First-principles data

DFT-PBEsol predicts that Na4AuIBrCl (P2/m) (+1.6% uniaxial strain along [001]) has a min. optical phonon freq. at Γ (imag. as negative) of 30.07 cm⁻¹, a mean electronic dielectric constant ε_∞ of 3.787 and a static refractive index n(0) averaged over directions of 1.946.